With WC, we obtain for orthorhombic RuCuAl2 (space group Cmme, no. 67) (under uniaxial strain of -2.4% in the [100] direction) an electronic density of states near the Fermi level (within about 0.2 eV) of 0.439 states/eV per atom. With AM05, we obtain for cubic CuCoNi2 (space group F-43m, no. 216) an electronic density of states near the Fermi level (within about 0.2 eV) of 1.121 states/eV per atom, a mean Fermi speed of 1.803 10⁵ m/s, an electron spin polarization in an energy window around EF of -68.81 % and a largest single-site spin moment (m_max) of 1.636 Bohr magnetons. Calculations on Ba2RuPbO6 (space group P4/mmm) with DFT (PBE) (remark: doubtful) yield an electronic density of states near the Fermi level (within about 0.2 eV) of 0.193 states/eV per atom and an electron spin polarization in an energy window around EF of -35.50 %. With DFT (PBEsol), we obtain for a freestanding sheet of TiSSe (lattice fixed to that of MoSSe) an electronic density of states near the Fermi level (within about 0.2 eV) of 0.448 states/eV per atom. Calculations on trigonal NbS2 (niobium disulfide) (space group P-3m1, no. 164) with vdW-DF-C09 yield an electronic density of states near the Fermi level (within about 0.2 eV) of 0.553 states/eV per atom and a mean Fermi speed of 4.766 10⁵ m/s. With revPBE, we obtain for CuAu-type NaBi (at 1.5 GPa) an electronic density of states near the Fermi level (within about 0.2 eV) of 0.370 states/eV per atom and a mean Fermi speed of 10.37 10⁵ m/s. Calculations on rhombohedral HfTa2MoC4 (space group R3m, no. 160) (under uniaxial strain of -1.5% in the [1-100] direction) with WC yield an electronic density of states near the Fermi level (within about 0.2 eV) of 0.316 states/eV per atom. With DFT (PBEsol), we obtain for tetragonal Sc6CdB2Sb (space group P4/mmm, no. 123) (+3.6% strain along the [001] axis, no transverse cell relaxation) an electronic density of states near the Fermi level (within about 0.2 eV) of 0.682 states/eV per atom, an E(ε) − E(0) of 13.44 meV atom⁻¹ and an applied uniaxial stress (σ > 0 for tension) of 5.978 GPa. Calculations on CrTi2VC4 (space group C2/m) (+0.8% biaxial strain in the (100) plane) with DFT (PBEsol) yield an electronic density of states near the Fermi level (within about 0.2 eV) of 0.476 states/eV per atom, an E(ε) − E(0) of 2.225 meV atom⁻¹ and an avg. in-plane stress (+ = tension) of 4.772 GPa. Calculations on cubic LiWRu2 (space group Fm-3m, no. 225) with DFT (PBE) yield an electronic density of states near the Fermi level (within about 0.2 eV) of 0.734 states/eV per atom, a mean Fermi speed of 3.876 10⁵ m/s, a shear modulus (VRH average) of 88.50 GPa, an aggregate Young's modulus Y (VRH) of 234.8 GPa, a C11 of 342.3 GPa and a C12 of 166.6 GPa. Calculations on Ti3NbN4 (space group I4/mmm) (-0.5% biaxial strain in the (110) plane) with DFT (PBE) yield an electronic density of states near the Fermi level (within about 0.2 eV) of 0.442 states/eV per atom, an E(ε) − E(0) of 1.101 meV atom⁻¹ and an avg. in-plane stress (+ = tension) of -2.889 GPa. With AM05, we obtain for tetragonal Cu2Sb (dicopper antimonide) (space group P4/nmm, no. 129) (under uniaxial strain of -1% in the [110] direction) an electronic density of states near the Fermi level (within about 0.2 eV) of 0.283 states/eV per atom, an E(ε) − E(0) of 0.527 meV atom⁻¹ and an applied uniaxial stress (σ > 0 for tension) of -0.994 GPa.